First-principles data

When CH3CHC(O)CHCHCHCH adsorbed on Ni(111) is calculated with rev-vdW-DF2 (remark: close to its periodic image, so may depend on the cell's size), the shortest interfacial C–Ni bond, adsorbate C to surface Ni is 1.91 Å, the shortest interfacial O–Ni bond, adsorbate O to surface Ni is 1.93 Å, the max. C-C bond length (adsorbate) is 1.50 Å and the adsorbate C–O bond length is 1.32 Å.
When CH<sub>3</sub>N(CH<sub>3</sub>)CHCH<sub>2</sub> adsorbed on the Al/Ni termination of NiAl(110) is calculated with rev-vdW-DF2, the shortest interfacial C–Ni bond, adsorbate C to surface Ni is 2.08 Å, the shortest interfacial N–Al bond, adsorbate N to surface Al is 2.14 Å, the C–C bond distance in the adsorbate is 1.42 Å and the d<sub>max</sub>(C-N) within the adsorbate is 1.48 Å.